Simulation summary

According to GGA-PBEsol, BaCu2Ga (R-3m) has a bulk elastic modulus of 56 GPa.

At the r²SCAN level, FeNiAl2 (Fm-3m) shows a cell volume per atom of 12 Å3/atom.